Calculated properties

Task: estimate the r²SCAN result for an O atom (bonded to 2 Ga and 1 Zn; 3.53 Å from the defect) at interstitial H (charge -1; as H on metal; nearest metals Ga at 1.6 Å, Zn at 2.3 Å, Zn at 2.4 Å, Ga at 2.7 Å and Zn at 3.1 Å) in non-crystalline In–Ga–Zn oxide with [In]:[Ga]:[Zn] = 1:3:2 (remark: not checked against measurements; a learned potential made the glass; usually not the lowest form at this charge; without the cell's charged background, about 0.2 eV higher per unit of positive charge; with the core hole its sign may differ).
Answer: initial-state ΔBE(O 1s) vs. the O mean in the defect-free film 0.94 eV and initial-state chemical shift of the O 1s XPS binding energy from the same atom's defect-free value 0.10 eV

Task: estimate the r²SCAN result for crystalline InGaZnO₄ (R3m) containing 7.7×10²⁰ cm⁻³ of substitutional Y on 6.25% of the In positions (crystal with Ga and Zn in separate layers, periodic array of neutral dopants, at the undoped r2SCAN lattice, no spin-orbit coupling) (remark: not checked against measurements).
Answer: dopant-induced VB edge shift (host-core reference) -0.002 eV, spectral weight retained by the valence band edge 99 %, atom-projected weight of Y at the valence band edge E_V 0.1 %, energy shift of the bottom of the conduction band on doping, with the cores of the host atoms lined up 0.078 eV, spectral weight retained by the conduction band edge 97 % and Y character of the CBM 0.5 %